Simulation summary

Q: What does SevenNet-l3i5 (machine-learned potential) give for a SrCuBiS3(010) slab (P2_1/m) (5.9 Å slab)?
A: The specific surface energy is 0.53 J/m².